Simulation summary

## tetragonal Ti₂CN in P4/mmm
AM05 results
mean atomic volume: 9.5 Å³/atom